Calculated properties

At the PBEsol on r2SCAN geometries level, interstitial N (1.7 Å into the monoclinic HfO2(010) from the electrode's outer plane; nearest its centre are N at 0.0 Å, W at 2.0 Å and Hf at 2.1 Å) in a stack of sandwich of m-phase HfO2(010) between tungsten (110) slabs (oxygen content raised by 5.6 atoms per nm²) (remark: atoms' shifts narrowly missed their lab check; one small model of the interface; atoms move off their sites) shows a defect-induced O 1s BE shift without final-state effects (one atom 2.7 Å from the defect center, 3rd highest signed value of the 3 site types there) of -0.18 eV, an initial-state O 1s BE shift due to the defect for the atom with the 2nd highest of 3 distinct values 2.7 Å from its center of -0.06 eV, an initial-state O 1s core-level shift (CLS) in binding energy due to the defect for a single atom at 2.7 Å from its centre (highest in value of 3 inequivalent sites there) of 0.05 eV, a defect-induced initial-state O 1s core-level shift for one atom 2.8 Å from the defect center of -0.01 eV, a defect-induced initial-state W 4f core-level shift for one atom 3.1 Å from the defect center of 0.05 eV and a defect-induced initial-state W 4f core-level shift for one atom 3.4 Å from the defect center of -0.03 eV. According to PBEsol, antipolar orthorhombic (Pbca) Hf0.5Zr0.5O2 doped with 12.5 cat.% Ti (cell and ions relaxed to zero stress, single Hf14Zr14Ti4O64 SQS cell) (remark: not checked against measurements) has a relative energy (polar Pca2_1 phase = 0) of -9.2 meV per formula unit. According to HSE06 on r2SCAN geometries, an O atom (bonded to 1 In, 1 Ga and 1 Zn; 3.26 Å from the defect) at interstitial H (charge -1; as a hydroxyl; nearest metals Zn at 2.6 Å, In at 2.8 Å, Ga at 2.9 Å, Ga at 2.9 Å and In at 3.1 Å) in InGaZnO4 (amorphous, low density, 5.53 g/cm³) (remark: such values missed their lab check; a learned potential made the glass; it may ionize in a larger cell; metals trap two of the electrons, and in HSE06 such forms are almost never as stable as charge +1) has a ¹⁷O quadrupole coupling C_Q (eQV_zz/h) of 4.95 MHz. According to DD-RSH-CAM, a P-for-O substitution in monoclinic hafnia (Wyckoff 4e, neighbour shell 3 × Hf + 1 × O, d_avg = 2.19 Å) has a closest phosphorus–hafnium distance, charge state -1 of 2.39 Å and a magnitude of the P displacement from its lattice site for defect charge -1 of 0.89 Å. At the ωB97M-V//ωB97X-D3(BJ) level, gaseous Ru(dmae)2⁺ (doublet, cation of: bis(2-dimethylaminoethoxo)ruthenium) (remark: a ground state's spin is unsure) shows a change in electronic energy from doublet to quartet of 0.09 eV. According to r2SCAN+rVV10, an O_3≡Si• defect near the SiO2/Si(110) interface (model 2) (3.5 Å into the amorphous SiO2 from interface 1, total charge 0, reaction: Si• + H2 → Si-H + H) (remark: one path at one site in one model; the same calculation in HSE06 missed its lab check) has a forward activation energy of 0.64 eV, a reverse activation energy of 0.21 eV and an energy change of the reaction (products minus reactants) of 0.43 eV. At the PBEsol ΔSCF on r2SCAN+rVV10 geometries level, a C atom (bonded to 2 N, and to Ti of the surface) of intact adsorbed 1,3-dimethylimidazol-2-ylidene on pristine TiN(100) (coverage 0.86 × 10¹⁴ cm⁻²) (remark: not checked against measurements; the hole is probably overscreened in this small cell) shows a core-level C 1s binding-energy shift (relative to C bonded to 2 N in gaseous IMe, after adding the adsorbate-free surface's work function) of -1.38 eV. According to RPBE//rev-vdW-DF2, SiCl3OC(CH3)(CHC(CH3)(O)) on CoSi2(111) terminated by silicon (remark: the same calculation in rev-vdW-DF2 missed its lab check; a lower, chelated state may have been missed) has an adsorption energy (negative values indicate binding) of 0.54 eV and a formation energy with gas-phase CH4, H2O, SiH4, HCl and H2 molecules as reference of 4.59 eV. According to RPBE//rev-vdW-DF2, CH3CH2CH2C adsorbed on C49 TiSi2(021) with Si termination (a < c < b setting) (remark: the same calculation in rev-vdW-DF2 missed its lab check) has an energy of formation from CH4(g) and H2(g) of 3.65 eV. According to ωB97X-D3(BJ), gaseous GaBr3(CO)⁺ (doublet, cation of: tribromo(carbonyl)gallium) has a shortest center-to-ligand Ga-Br distance of 2.206 Å, a longest Ga–Br distance from the central atom to a ligand of 2.336 Å, an interatomic distance d(Ga-C) of 2.211 Å, a minimum Br-Ga-Br angle of 77 deg, a θ_max(Br–Ga–Br) of 133 deg and a smallest angle subtended at gallium by its bromine and carbon neighbours of 101 deg. At the r2SCAN level, vacancy-mediated Co diffusion in ditantalum nitride [P-31m] (substituting for Ta, as a complex with a vacant Ta site) shows a Q_B(Co, TS) from Bader charge analysis of -0.18 e, a magnetic moment of Co at the transition state of 1.42 μ_B, a saddle-point relaxation volume of -4.1 Å³, a d_min(Co-N) at the TS of 2.09 Å and a d_min(Co-Ta) at the TS of 2.56 Å. At the r2SCAN+rVV10 level, amorphous SiO2 bearing 4.1 Si-CH3 per nm², with adsorbed MoCl5 (undissociated, 0.69 molecules/nm²) (remark: one small patch, and a learned potential made the glass) shows a deformation energy of the surface of 0.01 eV, a distortion energy of the adsorbate, E_dist,ads of 0.05 eV, an adsorbate-surface interaction energy E_int at the adsorbed geometry of -0.60 eV, a nonlocal vdW term of the adsorption energy of -0.36 eV, a zero-point energy change upon adsorption (ΔZPE) of 0.02 eV and a highest harmonic vibrational frequency of the adsorbate of 433 cm^-1. According to RPBE//rev-vdW-DF2, the reaction Rh(Me-amd)(CO)* → Rh(Me-amd)* + CO* on Si-terminated MnP-type RhSi(011) (axes b < a < c) (Me-amd: N,N'-dimethylacetamidinate) has a forward barrier E_a,fwd, referenced to the adsorbed reactant of 1.18 eV. At the scalar-relativistic r2SCAN level, an isolated pair of neutral Cu and Cd atoms (lowest electronic state found, spin-unrestricted) shows a S² expectation value at an internuclear distance of 0.3 Å of 0.75, a S² expectation value at an internuclear distance of 0.35 Å of 0.76, a S² expectation value at an internuclear distance of 0.4 Å of 0.76, a S² expectation value at an internuclear distance of 0.45 Å of 0.79, a S² expectation value at an internuclear distance of 0.5 Å of 3.76 and a S² expectation value at an internuclear distance of 0.6 Å of 0.76. According to r2SCAN-D4//rev-vdW-DF2, the sublimation Ga2(dmae)2(Me)4(s) → Ga2(dmae)2(Me)4(g) (molecular crystal, space group Pna21, hypothetical packing copied from the In analogue) (remark: the same calculation in rev-vdW-DF2 missed its lab check on differences between like compounds) has a static-lattice sublimation energy of 109.4 kJ mol⁻¹, a subl. enthalpy (298 K) of 104.9 kJ mol⁻¹ and a D4 dispersion contribution to the static sublimation energy of 72.2 kJ mol⁻¹. According to r2SCAN+rVV10 with HSE06 band edges, a Rh-for-In substitution in zinc-blende indium phosphide has a lowest thermodynamically stable charge state of -1 e.